Simulation summary

| crystal | space group | system | functional | remark | Y–Ge bond-stretching force constant k (3 closest Ge among the neighbours of Y and of its original site) [eV/Å²] | Y–Ge bond-stretching force constant (4th closest Ge atom among the neighbours of Y and of its original site) [eV/Å²] |
|---|---|---|---|---|---|---|
| diamond-cubic Ge | Fd-3m | Y on Ge's site, charge -1, Y relaxed off the site | r²SCAN | rough, as an atom is too loosely held to be harmonic | 5.2 | 4.1 |